DFT results

Mn2O(PO4) in C2/c | r2SCAN+U+rVV10 | magnetic moment 0.00 μ_B/atom
U2PN in C2/m | r2SCAN+rVV10 | magnetic moment 0.00 μ_B/atom
KZnCrO3 in R3m | r²SCAN (remark: the magnetic order is undecided) | magnetic moment 0.00 μ_B/atom
LuTeBr in P4/mmm | r2SCAN+rVV10 | magnetic moment 0.00 μ_B/atom
Sr2(BN2)(N3) in R-3m | r2SCAN+rVV10 | magnetic moment 0.00 μ_B/atom
Sc2MgMo3 in P6_3/mmc | GGA-PBE | magnetic moment 0.00 μ_B/atom
AgScTe2 in R-3m | r²SCAN | magnetic moment 0.00 μ_B/atom
KAl9O14 in P2_1/c | r²SCAN | magnetic moment 0.00 μ_B/atom
EuIr4Si2 in Cmmm | r²SCAN | magnetic moment 0.96 μ_B/atom
CsKAuP in Ama2 | r²SCAN | magnetic moment 0.00 μ_B/atom
Tb2Mg3Ni2 in Cmmm | GGA-PBE (remark: 4f moments left out) | magnetic moment 0.00 μ_B/atom
KCu5S4 in P-4m2 | GGA-PBEsol | magnetic moment 0.00 μ_B/atom
CsNbCl6 in R-3 | GGA-PBE | magnetic moment 0.00 μ_B/atom
NiCrF6 in Pn-3 | r2SCAN+U (remark: the magnetic order is undecided) | magnetic moment 0.00 μ_B/atom
LiCuGe3Te4 in R3m | r2SCAN+D4 | magnetic moment 0.00 μ_B/atom
Cs2AgBiI6 in I4/m | r²SCAN | magnetic moment 0.00 μ_B/atom